Calculated properties

Formula & Space group & System & Method & Density of states within about 0.2 eV of the Fermi level [states/eV per atom] & Spin polarisation near the Fermi level [%] & Largest spin moment on one atom [μB] \\
\hline
RuFeBr$_{6}$ & R3 & 2D form, layer number N = 1 & DFT-LDA & 1.246 & -12.92 & 3.461 \\